{"compound": "Fe9Zn", "space_group": "P4/mmm, No. 123", "method": "r²SCAN", "highest magnetic moment on any atom [Bohr magnetons]": 2.82, "saturation magnetization [T]": 2.32, "magnitude of the spin polarization at the Fermi level [%]": 57, "ferromagnetic stabilization energy relative to the lowest competing magnetic order [meV per magnetic atom]": 22}
{"compound": "IrAsTe", "space_group": "P213, No. 198", "method": "r2SCAN+rVV10", "shear modulus G [GPa]": 104, "elastic modulus (E) [GPa]": 257}